Simulation summary

r²SCAN gives Pb₃SSe₂ [P-3m1] (+0.75% (0001) biaxial strain) an a-axis lattice constant of 4.353 Å, a lattice parameter c of 10.50 Å, a mass per unit volume of 7.822 g/cc, an average distance from each atom to its closest neighbor of 3.050 Å, a distance from sulfur to the closest atom in its first coordination shell of 3.013 Å and a longest S–neighbour distance in the first coordination sphere of 3.013 Å.